Task: estimate the SevenNet-l3i5 (machine-learned potential) result for Al$_{2}$CFe$_{2}$La$_{2}$ (C2/m, No. 12) (-0.8% biaxial strain parallel to (001)) (remark: without LO-TO splitting).
Answer: highest phonon wavenumber at q = 0 (without LO–TO splitting) 804 cm^-1

Q: What does PBEsol give for SnGe6Si (I-4) (+3% biaxial strain in the (001) plane, other dimensions held)?
A: The E(ε) − E(0) is 18.93 meV/atom and the direction-averaged in-plane stress σ$_{ip}$ (positive for tension) is 3.980 GPa.

Q: What does PET-MAD-S 1.6 (machine-learned potential) give for ordered K$_{0.5}$Li$_{0.5}$TaO$_{3}$ (Pmm2, No. 25)?
A: The Voigt–Reuss–Hill shear modulus is 85.95 GPa, the Hill Young's modulus E$_{H}$ is 217.8 GPa, the Voigt-Reuss-Hill Poisson ratio ν$_{VRH}$ is 0.267, the isotropic aggregate V$_{P}$ is 6.381 km/s, the polycrystalline transverse sound velocity is 3.599 km/s and the Debye temperature (elastic) is 512.1 K.

Task: estimate the vdW-DF-C09 result for Li4IrO4 (C2/m) (remark: not the ground state; doubtful: it includes the strain energy of another functional's geometry).
Answer: formation enthalpy -1.54 eV per atom